4H-silicon carbide, defect pair of titanium on the silicon site and beryllium on the silicon site, 4H polytype, charge 0, spin 1, on the hexagonal site of Si and the quasi-cubic site of Si, about Cs symmetry, nucleus: C with 3 Si at 1.86 to 1.87 Å and 1 Be at 2.05 Å, with the most spin, mean of 2 alike | r2SCAN on HSE06 geometries | local spin population from Voronoi analysis: 0.401 electrons